Within DFT-r2SCAN, Ba4SnSiO8 (space group Pm) is found to have an electron effective mass of 0.58 m_e.
IrRuSrO6 (space group #149) was studied in DFT-PBEsol, where its bulk modulus equals 99 GPa.